r2SCAN gives a neutral Ca-on-La antisite (Ca_{La}) in BaCa2LaNi in P4/mmm, no. 123 (30-site supercell) a mean outward shift of the defect site's first shell of neighbours of 0.189 Å and a largest shift of a host atom of 0.189 Å.
r2SCAN gives a neutral vacancy on the Zn sublattice (V_{Zn}) (site 2 of 3) in Ba2AgZn4Ge3 in P-4m2, no. 115 (40-site supercell) a mean outward shift of the defect site's first shell of neighbours of 0.044 Å and a largest shift of a host atom of 0.069 Å.
r2SCAN gives a neutral vacancy on the As sublattice (V_{As}) in BaNbNiAs2 in I-4m2, no. 119 (25-site supercell) a mean outward shift of the defect site's first shell of neighbours of -0.205 Å and a largest shift of a host atom of 0.426 Å.
r2SCAN gives a neutral As-on-Ga antisite (As_{Ga}) (site 4 of 4) in ordered Ga0.8Al0.2As in Cm, no. 8 (30-site supercell) a mean outward shift of the defect site's first shell of neighbours of 0.143 Å and a largest shift of a host atom of 0.185 Å.
r2SCAN predicts that a neutral vacancy on the Zn sublattice (V_{Zn}) in MgNbZn2 in P4/mmm, no. 123 (32-site supercell) has a mean outward shift of the defect site's first shell of neighbours of -0.031 Å and a largest shift of a host atom of 0.116 Å.
r²SCAN+D3(BJ) predicts that a neutral Te-on-Nb antisite (Te_{Nb}) in ZrNbTe4 in C2/m, no. 12 (36-site supercell) has a mean outward shift of the defect site's first shell of neighbours of 0.113 Å and a largest shift of a host atom of 0.329 Å.
r2SCAN gives a neutral Pd-on-Sc antisite (Pd_{Sc}) (site 1 of 3) in Sc5PdNi4 in P4/mmm, no. 123 (40-site supercell) a mean outward shift of the defect site's first shell of neighbours of 0.038 Å and a largest shift of a host atom of 0.264 Å.
PBEsol gives a neutral vacancy on the Cs sublattice (V_{Cs}) in CsCuSe4 in P2_12_12_1, no. 19 (48-site supercell) a mean outward shift of the defect site's first shell of neighbours of -0.019 Å and a largest shift of a host atom of 0.107 Å.
r2SCAN gives a neutral Ag-on-Al antisite (Ag_{Al}) (6-fold site) in Ca3Ag4Al7 in P-1, no. 2 (28-site supercell) a mean outward shift of the defect site's first shell of neighbours of 0.052 Å and a largest shift of a host atom of 0.100 Å.
r2SCAN predicts that a neutral Se-on-P antisite (Se_{P}) in La3PSe2 in C2/m, no. 12 (36-site supercell) has a mean outward shift of the defect site's first shell of neighbours of 0.087 Å and a largest shift of a host atom of 0.091 Å.
HSE06 gives a neutral Se-on-S antisite (Se_{S}) in ordered Mg0.75Cd0.25S0.5Se0.5 in Cmm2, no. 35 (32-site supercell) a mean outward shift of the defect site's first shell of neighbours of 0.091 Å and a largest shift of a host atom of 0.098 Å.
r2SCAN gives a neutral In-on-Ga antisite (site 3 of 5) in InGa5Al2As8 in R3m (48-atom cell) a mean outward shift of the defect site's first shell of neighbours of 0.135 Å and a largest shift of a host atom of 0.154 Å.
r2SCAN gives a neutral vacancy on the Zn sublattice (V_{Zn}) in Zn2CdTe3 in Cmc2_1, no. 36 (36-site supercell) a mean outward shift of the defect site's first shell of neighbours of -0.123 Å and a largest shift of a host atom of 0.169 Å.
r2SCAN predicts that a neutral Se vacancy (site 1 of 3) in Ti5Se8 in C2/m (26-atom cell) has a mean outward shift of the defect site's first shell of neighbours of 0.327 Å and a largest shift of a host atom of 0.355 Å.
r2SCAN gives a neutral Zr vacancy (site 2 of 5) in HfZr12Al3 in P4/mmm (32-atom cell) a mean outward shift of the defect site's first shell of neighbours of -0.082 Å and a largest shift of a host atom of 0.159 Å.
r2SCAN gives a neutral vacancy on the Ga sublattice (V_{Ga}) in Fe3Ni4Ga in I4/mmm, no. 139 (32-site supercell) a mean outward shift of the defect site's first shell of neighbours of -0.057 Å and a largest shift of a host atom of 0.177 Å.
r2SCAN gives a neutral As-on-In antisite (next to 4 P) in In3Ga5P5As3 in Pmm2 (32-atom cell) a mean outward shift of the defect site's first shell of neighbours of 0.005 Å and a largest shift of a host atom of 0.014 Å.
r²SCAN+D3(BJ) gives a neutral S-on-Te antisite (site 2 of 2) in W2S3Te in P3m1 (36-atom cell) a mean outward shift of the defect site's first shell of neighbours of -0.063 Å and a largest shift of a host atom of 0.064 Å.
r²SCAN+D3(BJ) gives a neutral vacancy on the Se sublattice (V_{Se}) (next to 2 Hf and 1 Te) in HfTeSe4 in C2/m, no. 12 (36-site supercell) a mean outward shift of the defect site's first shell of neighbours of -0.070 Å and a largest shift of a host atom of 0.821 Å.
r2SCAN predicts that a neutral vacancy on the Cd sublattice (V_{Cd}) (site 2 of 4) in Cd2ZnSSe2 in P3m1, no. 156 (36-site supercell) has a mean outward shift of the defect site's first shell of neighbours of -0.081 Å and a largest shift of a host atom of 0.144 Å.
r2SCAN predicts that a neutral vacancy on the Y sublattice (V_{Y}) (site 2 of 3) in SrY3Zn4 in P4/mmm, no. 123 (32-site supercell) has a mean outward shift of the defect site's first shell of neighbours of 0.001 Å and a largest shift of a host atom of 0.276 Å.
r2SCAN predicts that a neutral vacancy on the La sublattice (V_{La}) (8-fold site) in La3InSn3 in P-1, no. 2 (28-site supercell) has a mean outward shift of the defect site's first shell of neighbours of -0.149 Å and a largest shift of a host atom of 1.328 Å.
r2SCAN predicts that a neutral Ge vacancy (site 3 of 3) in SnGe in P-1 (24-atom cell) has a mean outward shift of the defect site's first shell of neighbours of -0.185 Å and a largest shift of a host atom of 0.451 Å.
r2SCAN predicts that a neutral vacancy on the Ni sublattice (V_{Ni}) (next to 8 Ni and 4 Ta) in TaNi6In in P4/mmm, no. 123 (32-site supercell) has a mean outward shift of the defect site's first shell of neighbours of -0.024 Å and a largest shift of a host atom of 0.057 Å.